Calculated properties

r²SCAN run on C5 Ta4 W1, (100) surface slab, about 14 Å thick ({211} on the underlying cubic axes) finished: theoretical band gap = 0.0 eV
HISS run on (001) As1 Ca1 Li1 surface [Pnma, No. 62], 3.9 Å film finished: theoretical smallest direct gap = 1.562 eV